Calculated properties

- H_i defect in amorphous In-Zn oxide, cation ratio In:Zn = 1:5, mean over sites, EF = E_CBM, vs. ½H2: DFT-r2SCAN (remark: a learned potential made the glass; not checked against measurements; some of its traps are shallow in r2SCAN, and may ionise in a larger cell) formation energy at charge -1 1.02 eV
- 4H-SiC, O–vacancy complex (OC–VSi), 4H polytype, charge -2, on the Si site with 4 C at 1.88 to 1.89 Å and the C site with 4 Si at 1.88 to 1.90 Å, atom: C with 3 Si at 1.77 to 1.78 Å, 2.1 Å from the defect: DFT-r2SCAN QTAIM atomic charge of C in the ground state -2.64 e, defect-induced change in the Bader charge on carbon 0.09 e
- a 5-atom Au cluster on Si(111), with one CH3 on each top Si atom, lowest form found, unreacted with the surface: DFT-PBEsol (remark: the same calculation in r2SCAN+rVV10 missed its lab check; may include a change of the surface itself; a larger cell may hold a lower, longer shape) cluster binding energy per atom vs. separated adatoms on the surface (positive = bound) 1.58 eV, detachment energy of one atom to an isolated adatom 1.74 eV
- rutile TiO2 with 1 Si for Ti in 8 formula units, (101) film clamped to the lattice of MoO2, space group P1, the ideal rutile cell's axes: DFT-PBEsol (remark: not checked against measurements; undoped rutile TiO2 comes out much too soft; includes local shifts around the defects) average Ti polar off-centering along a 0.022 angstrom, mean polar off-centring of titanium along the b axis 0.009 angstrom, c component of the average Ti polar displacement 0.005 angstrom
- Ga-Zn-O in the amorphous phase (Ga:Zn at. ratio 5:1), O atom (bonded to 2 Ga and 1 Zn; 3.02 Å from the defect) at interstitial H (charge +1; as a hydroxyl; nearest metals Ga at 2.5 Å, Ga at 2.5 Å, Zn at 2.5 Å, Zn at 2.5 Å and Ga at 2.6 Å): HSE06 on r2SCAN geometries (remark: such values missed their lab check; a learned potential made the glass; includes a lasting rearrangement of the glass) electric quadrupole coupling constant C_Q of the O-17 nucleus 5.32 MHz
- amorphous phase of InGaZnO4 (3 K/ps quench), O atom (bonded to 3 In and 1 Zn; 3.50 Å from the defect) at an O vacancy holding two H (charge +2; as one H on metal and a hydroxyl; the missing O was bonded to 2 In and 1 Ga; nearest metals Ga at 1.9 Å, In at 2.0 Å, In at 2.3 Å, Ga at 3.3 Å and Zn at 3.6 Å): LAK on r2SCAN geometries (remark: such values missed their lab check; a learned potential made the glass; the sign means little, as η is near 1) electric quadrupole coupling constant C_Q of the O-17 nucleus 2.49 MHz
- SiCl(CH3)2* dissociation into SiClCH3* and CH3* on Cu(111): harmonic transition-state theory on optB88-vdW//rev-vdW-DF2 (remark: the same calculation in rev-vdW-DF2 missed its lab check on barriers) log10 of the forward rate coefficient in s⁻¹ at 200 °C -0.3, log10 of the forward rate coefficient in s⁻¹ at 300 °C 1.9, log10 of the forward rate coefficient in s⁻¹ at 400 °C 3.5, base-10 logarithm of the per-site reverse rate constant in s⁻¹ at 300 °C and unit coverages 9.5
- gas-phase ion-pair formation e⁻ + Ta(iPr)F4 → Ta(iPr)F3⁺ (rearranged) + F⁻ + e⁻: B2GP-PLYP-D3(BJ)//ωB97X-D3(BJ) (remark: not checked against measurements) thermodynamic threshold (T = 0 K) 9.38 eV
- polar dissociation of an isolated FeBr(CO)2 molecule to Fe(CO)2⁺ and Br⁻ by electron impact: ωB97M-V//ωB97X-D3(BJ) (remark: not checked against measurements; a ground state's spin is unsure) thermodynamic threshold (T = 0 K) 6.71 eV
- amorphous mixed oxide of indium, gallium and zinc in the atomic proportions 1:2:1, In atom (bonded to 5 O and 1 H; to 5 O without the defect; 2.44 Å from the defect) at interstitial H (charge -1; as H on metal; nearest metals Ga at 1.7 Å, In at 2.1 Å, In at 2.4 Å, Zn at 2.8 Å and In at 3.0 Å): DFT-r2SCAN (remark: not checked against measurements; a learned potential made the glass; usually not the lowest form at this charge; includes a lasting rearrangement of the glass; without the cell's charged background, about 0.2 eV higher per unit of positive charge; with the core hole its sign may differ) initial-state ΔBE(In 1s) vs. the In mean in the defect-free film -0.11 eV, initial-state indium 1s core-electron binding energy minus that of the same atom without the defect -0.15 eV
- aqueous cleavage of the B-N bond of B(NH2)(OH)-NHB(NH2)2 (a cluster model of boron nitride) by OH⁻, 3 extra explicit H2O, [etchant] = 1 M, associative pathway: ωB97M-V/C-PCM//B3LYP-D4 (remark: this method missed its lab check) Gibbs free energy of the product complex relative to the separated reactants at 25 °C -5.7 kJ/mol
- free-standing (101) slab of nonpolar orthorhombic (Pbcn) HfO2 with 7 cation layers, indexed with a = 4.9 Å, b = 5.7 Å, c = 5.2 Å, no adsorbates: PBEsol on r2SCAN+rVV10 geometries (remark: not checked against measurements) E_surf (mean of both faces) 1.61 J/m^2, total energy relative to the bulk m-phase (P21/c) 717.5 meV per cation, energy of the parent bulk crystal relative to the bulk monoclinic (P21/c) phase 133.1 meV per cation, absolute difference in E_vac between the top and bottom surfaces 0.28 eV
- freestanding (010)-oriented antipolar Pbca ZrO2 thin film with a thickness of 6 cation layers, indexed with a = 10.1 Å, b = 5.3 Å, c = 5.1 Å, clean slab biaxially strained by +3%: r2SCAN+rVV10 (remark: not checked against measurements; it may have no barrier to the lower form; only metastable) cation layer 1–2 spacing (surface layer = 1, avg. of both sides) 2.546 angstrom, cation layer 2–3 spacing (surface layer = 1, avg. of both sides) 2.668 angstrom, cation layer 3–4 spacing (surface layer = 1, avg. of both sides) 2.568 angstrom
- the gas-phase dissociative electron attachment e⁻ + Se(SiH3) → Se + SiH3⁻: PBE0-D3(BJ)//ωB97X-D3(BJ) (remark: not checked against measurements) thermodynamic threshold (T = 0 K) 1.86 eV
- perovskite SrTiO3 with 4 Ba for Sr in 8 formula units, one quasi-random cell, (001) film clamped to the lattice of SrMoO3, space group Cc, pseudocubic axes a ≤ b: PBEsol on r2SCAN+rVV10 geometries (remark: not checked against measurements; for one orientation of the dopants) ⟨Z*aa⟩ of Ti 6.55 e, bb component of the Born effective charge tensor averaged over Ti sites 6.55 e, mean Ti Born charge Z* parallel to the c axis 6.91 e, ⟨Z*aa⟩ of O -3.08 e, bb component of the Born effective charge tensor averaged over O sites -3.08 e, mean O Born charge Z* parallel to the c axis -3.19 e
- LuNiSi2 (space group Cmcm), structure optimized with r2SCAN, axes chosen so that b > c > a: LAK average carrier speed at the Fermi level 7.17 ×10⁵ m/s